optB88-vdW run on zinc-blende AlP [F-43m] finished: ω_TO(Γ) = 429 1/cm [measured: zone-centre TO phonon 439 cm⁻¹ (sphalerite, 298 K)]
r²SCAN run on rock-salt AgF [Fm-3m] finished: ω_TO(Γ) = 192 1/cm [measured: zone-centre TO phonon 5.1 THz (NaCl structure)]
HSE run on KCl finished: ω_TO(Γ) = 131 1/cm [measured: zone-centre TO phonon 142 cm⁻¹ (infrared reflectivity oscillator fit)]
AM05 run on rock salt PbTe [Fm-3m] finished: ω_TO(Γ) = 35.7 1/cm [measured: zone-centre TO phonon 32 cm⁻¹]
DFT-LDA run on Ta3N5 [Cmcm] (remark: the highest polar mode's) finished: ω_TO(Γ) = 856 1/cm
r2SCAN0 run on ZnO (remark: the highest polar mode's) finished: ω_TO(Γ) = 418 1/cm [measured: zone-centre TO phonon 380 cm⁻¹ (wurtzite, A1, bulk, Raman)]
revPBE run on zinc-blende GaN [F-43m] finished: ω_TO(Γ) = 507 1/cm [measured: zone-centre TO phonon 555 cm⁻¹ (zincblende, 298 K, Raman)]
RPBE run on xenotime YPO4 [I41/amd] (remark: the highest polar mode's) finished: ω_TO(Γ) = 991 1/cm
r²SCAN run on spinel Ag2MoO4 (remark: the highest polar mode's) finished: ω_TO(Γ) = 785 1/cm
r2SCAN+rVV10 run on anatase TiO2 [I41/amd] (remark: the highest polar mode's) finished: ω_TO(Γ) = 435 1/cm
revPBE+D3 run on orthorhombic SbSeI [Pnma] (remark: the highest polar mode's) finished: ω_TO(Γ) = 206 1/cm
r2SCAN+rVV10 run on rock salt NaI finished: ω_TO(Γ) = 126 1/cm [measured: zone-centre TO phonon 117 cm⁻¹ (infrared reflectivity oscillator fit)]